Simulation summary

BiAlTe₃ [P2₁/m] / DFT (PBEsol) / hole eff. mass (directional harmonic avg.): 0.280 m₀ / polycrystalline shear modulus in the Voigt-Reuss-Hill approximation: 15.36 GPa / VRH Young's modulus: 39.70 GPa / ν_VRH: 0.292 / longitudinal sound speed in the polycrystalline material: 2.811 km/s
HfNb₂TiN₂ [Pm] / r2SCAN+SOC / ΔH_f: -1.2 eV atom⁻¹
BiSbO3 [Pna21], +3% uniaxial strain along [100], other dimensions held / SevenNet-0 (machine-learned potential) / strain energy per atom: 2.294 meV/atom / uniaxial stress σ (positive in tension): 1.309 GPa
C₂CdN₂S₂ [P2₁/c] / DFT-LDA (remark: doubtful: it includes the strain energy of another functional's geometry) / ΔH_f: 0.1 eV atom⁻¹ [lab value: C2CdN2S2 (phase not stated): formation enthalpy = 12.43 kcal/mol (298 K)]